DFT results

Task: estimate the r2SCAN+rVV10//rev-vdW-DF2 result for an adlayer of PF3 on Co/Si-terminated CoSi2(110) (1.21 nm² cell) (remark: not checked against measurements).
Answer: integral adsorption energy per adsorbate at 0.8 nm⁻² (negative if bound) -1.79 eV, integral adsorption energy per adsorbate at 1.6 nm⁻² (negative if bound) -1.82 eV, integral adsorption energy per adsorbate at 2.5 nm⁻² (negative if bound) -1.83 eV, integral adsorption energy per adsorbate at 3.3 nm⁻² (negative if bound) -1.85 eV, integral adsorption energy per adsorbate at 4.1 nm⁻² (negative if bound) -1.81 eV and integral adsorption energy per adsorbate at 4.9 nm⁻² (negative if bound) -1.79 eV

Q: What does optB88-vdW//rev-vdW-DF2 give for Al-terminated RuAl(100) with an adlayer of CO (cell cross-section 1.07 nm^2) (remark: not checked against measurements; lies above a mixture of thinner and denser layers in rev-vdW-DF2)?
A: The integral adsorption energy per adsorbate at 1.9 nm⁻² (negative if bound) is -0.78 eV.

Task: estimate the rev-vdW-DF2 result for an overlayer of NO on the N-terminated (10-11) surface of ε-TaN (cell cross-section 1.12 nm^2) (remark: not checked against measurements; the surface itself rearranges).
Answer: integral adsorption energy per adsorbate at 5.4 nm⁻² (negative if bound) -3.44 eV

Q: What does r2SCAN+rVV10//rev-vdW-DF2 give for an adlayer of tmeda on Al/Co-terminated CoAl(110) (1.6 nm² cell, tmeda: tetramethylethylenediamine) (remark: not checked against measurements; the slab's lower magnetic state isn't used)?
A: The integral adsorption energy per adsorbate at 0.6 nm⁻² (negative if bound) is -1.51 eV, the integral adsorption energy per adsorbate at 1.3 nm⁻² (negative if bound) is -1.36 eV and the integral adsorption energy per adsorbate at 1.9 nm⁻² (negative if bound) is -1.15 eV.

Task: estimate the r2SCAN+rVV10//rev-vdW-DF2 result for an adlayer of CH3 on Si-terminated C49-TiSi2(021) (axes a < c < b) (1.36 nm² cell) (remark: not checked against measurements; the surface itself rearranges; at best metastable in rev-vdW-DF2; may be far too high, as forms that rebuild the surface were set aside).
Answer: integral adsorption energy per adsorbate at 9.6 nm⁻² (negative if bound) -2.09 eV, integral adsorption energy per adsorbate at 11.1 nm⁻² (negative if bound) -1.88 eV and integral adsorption energy per adsorbate at 11.8 nm⁻² (negative if bound) -1.65 eV

Task: estimate the RPBE//rev-vdW-DF2 result for a cod adlayer on Ir(111) (1.61 nm² cell, cod: 1,5-cyclooctadiene) (remark: not checked against measurements; a forced packing, past saturation).
Answer: integral adsorption energy per adsorbate at 3.7 nm⁻² (negative if bound) 0.94 eV, integral adsorption energy per adsorbate at 4.3 nm⁻² (negative if bound) 2.01 eV and integral adsorption energy per adsorbate at 5.0 nm⁻² (negative if bound) 3.88 eV

Task: estimate the rev-vdW-DF2 result for Rh(211) slab with a NO adsorbate layer (cell cross-section 1.07 nm^2).
Answer: integral adsorption energy per adsorbate at 0.9 nm⁻² (negative if bound) -2.89 eV, integral adsorption energy per adsorbate at 3.7 nm⁻² (negative if bound) -2.84 eV, integral adsorption energy per adsorbate at 5.6 nm⁻² (negative if bound) -2.76 eV, integral adsorption energy per adsorbate at 7.5 nm⁻² (negative if bound) -2.69 eV, integral adsorption energy per adsorbate at 9.4 nm⁻² (negative if bound) -2.59 eV and integral adsorption energy per adsorbate at 11.2 nm⁻² (negative if bound) -2.50 eV

Task: estimate the optB88-vdW//rev-vdW-DF2 result for Mo(111) slab with a NH3 adsorbate layer (cell cross-section 1.2 nm^2) (remark: at best metastable in rev-vdW-DF2).
Answer: integral adsorption energy per adsorbate at 10.0 nm⁻² (negative if bound) -0.56 eV